First-principles data

## 4H-SiC (P63mc), Cl on C's site next to N on C's site, 4H polytype, charge +1, spin 1/2, on the hexagonal site of C and the hexagonal site of C, about C1 symmetry, nucleus: Si with 3 C at 1.83 Å, 1 Cl at 2.43 Å and 2 Si at 2.64 Å, with the most spin
r²SCAN on HSE06 geometries results
remark: the isotropic part lacks core polarization
isotropic ²⁹Si hyperfine coupling a: -110 MHz
axial ²⁹Si hyperfine coupling b (A∥ = a + 2b): -43.0 MHz

## orthorhombic antipolar polymorph of Hf0.5Zr0.5O2 with Pbca symmetry, εxx = εyy = +1% referred to the polar phase's (101) plane, this phase's own lowest-energy orientation, one SQS realization, Hf16Zr16O64
HSE06 on r²SCAN+rVV10 geometries results
remark: not checked against measurements
highest filled level relative to the polar Pca21 film's (aligned at the anions): -0.12 eV
lowest empty level relative to the polar Pca21 film's (aligned at the anions): -0.22 eV

## rutile TiO2 with 1 Gd for Ti and 1 interstitial H in 16 formula units, lowest arrangement found, stress-free, space group P1, the ideal rutile cell's axes a ≤ b, single domain at 0 K and fixed strain
DFT (LDA) results
remark: the same calculation in r2SCAN+rVV10 missed its lab check; the rutile cell can't hold a distortion that may lower it; the cell is polar, so this may be a frozen ferroelectric's response; undoped rutile TiO2 comes out much too soft
mean static permittivity: 155
static permittivity along a: 114
static permittivity along b: 133
static permittivity along c: 219

## hydroxyl-terminated monoclinic HfO2(-111) with 2.3 terminal and 2.3 bridged OH per nm², band of the O-H stretch of hydrogen-bonded OH bonded to two Hf (one mode per cell) at the reacting site after the step OH* + MeSO3H → O3SMe* + H2O, A_cell = 1.3 nm²
r²SCAN+rVV10 results
remark: such values missed their lab check in r2SCAN+rVV10; the product may have lower forms
harmonic wavenumber: 3719 cm-1
harmonic wavenumber with D in place of H: 2707 cm-1

## InAlP2 (P-4m2) with 3.12% of the P sites occupied by Si (6.8×10²⁰ cm⁻³), atomically ordered alloy, neutral dopants on a regular lattice, r2SCAN cell of the dopant-free crystal, SOC off
HSE06 on r²SCAN geometries results
remark: not checked against measurements; the valence band edge is ill-defined
shift on doping of the lowest level into which the valence band edge splits (minority spin): -0.221 eV
spectral weight of the lowest level into which the valence band edge splits (minority spin): 28 %
shift on doping of the second-lowest level into which the valence band edge splits (minority spin): 0.096 eV
spectral weight of the second-lowest level into which the valence band edge splits (minority spin): 47 %
shift on doping of the third-lowest level into which the valence band edge splits (minority spin): 0.732 eV
spectral weight of the third-lowest level into which the valence band edge splits (minority spin): 21 %

## bare diamond(100), with symmetric dimers (2×1), reacted H2O (split into OH (on C) and H (on C)), coverage 0.99 per nm²
r²SCAN on r²SCAN+rVV10 geometries results
remark: other products may be lower
shift of the vacuum level by the adsorbate (relative to the adsorbate-free surface): -0.10 eV

## TaSi2 (P6222), free-standing 1.07 nm diameter [2-1-10] nanowire, 30 atoms per repeat, as Ta10Si20
PBEsol on rescaled r²SCAN geometries results
remark: not checked against measurements; partly reconstructed from the ideal cut
excess energy over the bulk crystal (0 K): 0.873 eV/atom
excess energy per nominal surface area (0 K): 2.62 J/m²

## rutile TiO2 (P42/mnm), Mg on Ti's site next to a vacancy of O, charge +1, spin 1/2, about C1 symmetry, nucleus: Mg with 5 O at 1.95 to 2.02 Å, part of the defect, 2.0 Å from the atom with the most spin
r²SCAN on HSE06 geometries results
remark: this charge is never the stable one; the isotropic part lacks core polarization
isotropic ²⁵Mg hyperfine coupling a: 3.31 MHz
axial ²⁵Mg hyperfine coupling b (A∥ = a + 2b): -0.23 MHz